With r2SCAN, we obtain for Ti6ON (P-31c) an Im ε_inter at ħω = 3 eV of 14 and an Im ε_inter at ħω = 5 eV of 8.3.